Computed values

Au6YCa2 (C2/m, No. 12) / DFT (r2SCAN) / width of the hyperbolic region: 0.00 eV / average imaginary part of the interband relative permittivity (800–2500 nm): 35